Computed values

crystal	space group	system	theory	volume [Å^3/atom]
Ta6V2Pd	Immm	[010] axis strained uniaxially by +1%	r²SCAN	16.7